Crystal & System & Method & Remark & Median log10 gas permeability over 5 cells (mol·m⁻¹·s⁻¹·Pa⁻¹, dilute limit, 25 °C) & Median log10 gas permeability over 5 cells (mol·m⁻¹·s⁻¹·Pa⁻¹, dilute limit, 200 °C) & Median log10 gas permeability over 5 cells (mol·m⁻¹·s⁻¹·Pa⁻¹, dilute limit, 400 °C) \\
\hline
a-GeS2 & one Ne atom & transition-state theory on r2SCAN+rVV10 & not checked against measurements; a learned potential made the glass; uncertain by an order of magnitude or more; a real film may be far more permeable; in some cells the top is approximate, as no saddle converged, or the barrier is only a lower bound for its path & -16.9 & -15.6 & -14.8 \\